First-principles data

| formula | symmetry | system | functional | strain normal to the (0001) plane [%] |
|---|---|---|---|---|
| A-type lutetium oxide | - | biaxially strained by -1.5% in the (0001) plane | DFT-PBEsol | 1.695 |
| Ta₄CN | P31m, trigonal | biaxially strained by -1% in the (0001) plane | DFT-PBEsol | 0.784 |
| molybdenum phosphide | P6₃/mmc, hexagonal | biaxially strained by +3% in the (0001) plane | DFT-PBEsol | -1.958 |
| ordered Mg₀.₂₅Zn₀.₇₅O | P3m1, trigonal | biaxially strained by -2% in the (0001) plane | DFT-PBEsol | 2.033 |
| LuMnNi₄In₂ intermetallic | R-3m, rhombohedral | biaxially strained by +1.6% in the (0001) plane | DFT-PBE | -1.219 |
| molybdenum titanium sulfide (MoTiS₄) | P-3m1, trigonal | biaxially strained by -1.5% in the (0001) plane | PBE+D3(BJ) | 0.517 |
| gold indium antimonide (Au₂In₃Sb) | R3m, rhombohedral | biaxially strained by -1.5% in the (0001) plane | DFT-PBEsol | 2.258 |
| MgS | P63mc | -2% biaxial strain in the (0001) plane | DFT-PBEsol | 1.723 |
| Li2TiWF12 | R-3m | +1.5% biaxial strain in the (0001) plane | PBE+D3(BJ) | -0.950 |
| Ti3Co3Ge2Si | P-6 | -1% biaxial strain in the (0001) plane | DFT-PBEsol | 1.003 |
| Gd2Co7-type Ni₇La₂ | - | biaxially strained by +2% in the (0001) plane | DFT-PBEsol | -1.699 |
| zirconium aluminum carbide (Zr₃Al₃C₅) | P6₃/mmc, hexagonal | biaxially strained by -1% in the (0001) plane | DFT-r2SCAN | 0.494 |